First-principles data

[DD-RSH-CAM] rhombohedral TiBaO3, interstitial C (remark: a lower state may be missing; this method missed its lab check): ε(4+/2+) − Ev = 3.55 eV, Ec − ε(4+/2+) = 1.75 eV, ε(2+/-) − Ev = 3.98 eV, Ec − ε(2+/-) = 1.32 eV, ε(-/2-) − Ev = 4.26 eV, Ec − ε(-/2-) = 1.05 eV
[HSE06] S on O's site in free-standing monolayer SnO (remark: the defect holds the carrier little better than the perfect sheet does; a charge is only barely stable; such values missed their lab check): ε(+/0) − Ev = 0.11 eV, donor ionization energy (+/0) = 3.88 eV, position of the +1/0 defect transition level relative to E_vac = -5.99 eV
[HISS] monoclinic HfO2 (space group P21/c), In on the Hf site, net spin 2 μB at charge +1 and 1 μB at charge 0 (remark: the same atoms are lower as another defect; the host itself traps this carrier about as well; this method missed its lab check): ε(+/0) − Ev = 0.88 eV, donor ionization energy (+/0) = 5.70 eV
[HSE06] 4% biaxially stretched free-standing 2H-MoS2 monolayer containing one molybdenum monovacancy (remark: a charge is only barely stable; such values missed their lab check): ε(+/0) − Ev = 0.03 eV, donor ionization energy (+/0) = 1.25 eV, position of the +1/0 defect transition level relative to E_vac = -6.12 eV